First-principles data

We ran LC-ωPBE-D3(BJ)/SMD//B3LYP-D4 on the aqueous oxidation of the Si-H bond of SiH(CH3)2-H (a cluster model of hydrogen-rich SiC or SiCO) by H2O2 (3 additional explicit waters, etchant concentration 1 mol L⁻¹, via a stepwise oxidation mechanism, not the lowest route located) (remark: this method missed its lab check) and found that its Gibbs energy barrier at 25 °C (largest rise from the reactants or any minimum reached first) is 169.7 kJ/mol.
We ran HSE06-D3(BJ)//r2SCAN+rVV10 on the etch step (*NH)SiF2(CH3) + HF(g) + H2O(g) → *NH2 + H2O(g) + SiF3(CH3)(g) (HF breaking the last Si-N back bond, with H2O as the proton's relay) on α-cristobalite SiO$_2$(101) slab terminated by 4.9 single Si–OH groups per nm² of surface (1.63 nm² slab model) (remark: not checked against measurements) and found that its co-adsorption energy of both molecules before reaction (negative if bound) is -1.33 eV, its reaction energy (from the separated reactants to the separated products) is -0.43 eV, its reaction energy (from the separated reactants to the separated products, at the best site found) is -0.54 eV, its reaction energy (from the separated reactants to the adsorbed products, before desorption) is -1.25 eV and its desorption energy of both gaseous products is 0.83 eV.